c-BN, hydrogen interstitial paired with a magnesium atom occupying a boron lattice site, energetically preferred configuration in each charge state
functional: DD-r²SCAN
remark: not checked against measurements
lowest principal value of the elastic dipole (positive if it expands the crystal) (charge +1, Fermi level at the valence band top): 29.0 eV
middle principal value of the elastic dipole (positive if it expands the crystal) (charge +1, Fermi level at the valence band top): 29.8 eV
highest principal value of the elastic dipole (positive if it expands the crystal) (charge +1, Fermi level at the valence band top): 34.8 eV

orthorhombic (Pca2_1) Hf0.5Zr0.5O2(001) ferroelectric capacitor with O-terminated RuO2(100) electrodes at zero bias, 10 cation planes thick, ordered alloy, rutile RuO2 strained to fit the film, abrupt single-domain model, polarization counted from cubic fluorite
functional: RPBE on r²SCAN+rVV10 geometries
remark: the same calculation in r2SCAN+rVV10 missed its lab check; sensitive to spin; includes any change in the interface's bonding
change in the electron barrier on polarization switching (pointing away from the electrode minus toward it): 1.48 eV